Computed values

When the solution-phase equilibrium [Cd(H2PO4)(H2O)5]⁺ ⇄ [Cd(HPO4)(H2O)5] + H⁺ (solvent: water) (ligand, in any protonation state: phosphate) is calculated with ωB97M-V/SMD//B3LYP-D4 with 12 explicit outer waters (remark: this method missed its lab check; the method's mean absolute error on like measurements is 1.6 log units), the pKa at 25 °C is 4.1 and the standard Gibbs energy of reaction at 25 °C is 23.3 kJ/mol.
We ran PBE0-D3(BJ)/SMD//B3LYP-D4 with 12 explicit outer waters on the aqueous equilibrium C10H15N2O8⁻ ⇌ C10H14N2O8²⁻ + H⁺ (ligand, in any protonation state: ethylenediaminetetraacetate) (remark: the method's mean absolute error on like measurements is 1.6 log units) and found that its pKa at 25 °C is 3.2.